First-principles data

Within DFT (r2SCAN), B1 GaN is found to have an isotropic shear modulus μ (Hill approximation) of 164.5 GPa, a Hill-averaged Young's modulus of 403.4 GPa, a single-crystal elastic constant C11 of 375.5 GPa, a single-crystal elastic constant C12 of 180.6 GPa and a single-crystal elastic constant C44 of 233.6 GPa. In the lab, GaN (P63mc) shows a shear modulus of 118 GPa and a Young's modulus of 295 GPa (nanoindentation).